First-principles data

| crystal | symmetry | system | functional | remark | result |
|---|---|---|---|---|---|
| ordered MoS₀.₅SeTe₀.₅ | - | substitutional bromine on the sulfur site (Br_{S}) in a sheet, with 25% bromine | DFT (r2SCAN) | - | distance between the outermost atomic planes 3.678 Å; mean distance between the dopant and its 3 nearest neighbours 2.680 Å; relative variation of the area per atom 1.479 % |
| CeH₂P₂O₆ | P3̄m1, #164 | 2D slab, thickness 1 layer | r²SCAN+D3(BJ) | - | distance between the outermost atomic planes 6.212 Å; length of lattice vector a 5.715 Å |
| TiS₂ | - | substitutional tantalum on the titanium site (Ta_{Ti}) in a sheet, with 25% tantalum | DFT (r2SCAN) | - | distance between the outermost atomic planes 2.885 Å; mean distance between the dopant and its 6 nearest neighbours 2.449 Å; relative variation of the area per atom -0.611 % |
| HfS2 | - | Ti substituting for Hf in a sheet, 6.25% Ti | hybrid DFT (HSE06) | - | distance between the outermost atomic planes 2.892 Å; mean distance between the dopant and its 6 nearest neighbours 2.450 Å; relative variation of the area per atom -0.732 % |
| ZrSeHI | R3m, #160 | 2D slab, 2L | r²SCAN+D3(BJ) | - | distance between the outermost atomic planes 11.01 Å; average interlayer spacing 7.188 Å |
| RhTeBr | P3m1, #156 | 2D slab, 2L | r²SCAN+D3(BJ) | doubtful | distance between the outermost atomic planes 9.233 Å |
| AuHS | Aem2, #39 | 2D slab, 2L | HSE06+D3 | - | distance between the outermost atomic planes 9.009 Å; average interlayer spacing 5.130 Å |
| Ge6SnSe8 | - | neutral Se vacancy (next to 2 Ge and 1 Sn) in a sheet, 30-atom cell | DFT (PBEsol) | - | distance between the outermost atomic planes 3.607 Å; average outward movement of the atoms coordinating the defect site 0.140 Å; largest host-atom relaxation distance 0.729 Å |
| CoSb₂O₃Br₂ | - | substitutional lead on the antimony site (Pb_{Sb}) in a sheet, with 12.5% lead | DFT (r2SCAN) | not the ground state | distance between the outermost atomic planes 6.066 Å; mean distance between the dopant and its 3 nearest neighbours 2.366 Å; relative variation of the area per atom 0.328 % |
| Bi2Sb2Se3Te3 | - | neutral Sb-on-Te antisite (6-fold site) in a sheet, 20-atom cell | hybrid DFT (HSE06) | - | distance between the outermost atomic planes 7.568 Å; average outward movement of the atoms coordinating the defect site -0.056 Å; largest host-atom relaxation distance 0.137 Å |
| Sb₂AsS₂ | - | neutral antimony-site vacancy (V_{Sb}) (3-fold site) in a sheet, 30 atoms per supercell | DFT (r2SCAN) | - | distance between the outermost atomic planes 2.613 Å; average outward movement of the atoms coordinating the defect site -0.007 Å; largest host-atom relaxation distance 0.341 Å |
| Ni5AlSe2 | - | neutral Ni-on-Al antisite in a sheet, 32-atom cell | DFT (r2SCAN) | - | distance between the outermost atomic planes 6.482 Å; average outward movement of the atoms coordinating the defect site -0.022 Å; largest host-atom relaxation distance 0.027 Å |
| Mo₂TaS₆ | - | neutral sulfur-site vacancy (V_{S}) (next to 2 Mo and 1 Ta) in a sheet, 27 atoms per supercell | DFT (r2SCAN) | - | distance between the outermost atomic planes 3.164 Å; average outward movement of the atoms coordinating the defect site 0.137 Å; largest host-atom relaxation distance 0.421 Å |
| gamma-H₄NBr | - | 2D slab, thickness 1 layer | HSE06+D3 | - | distance between the outermost atomic planes 2.993 Å; length of lattice vector a 5.957 Å |
| TaHf₃Se₈ | - | neutral selenium-site vacancy (V_{Se}) (site 4 of 4) in a sheet, 36 atoms per supercell | DFT (r2SCAN) | - | distance between the outermost atomic planes 3.573 Å; average outward movement of the atoms coordinating the defect site 0.386 Å; largest host-atom relaxation distance 0.419 Å |
| In₃BiTe₆ | - | neutral indium-site vacancy (V_{In}) (5-fold site) in a sheet, 40 atoms per supercell | DFT (r2SCAN) | - | distance between the outermost atomic planes 11.28 Å; average outward movement of the atoms coordinating the defect site 0.020 Å; largest host-atom relaxation distance 2.448 Å |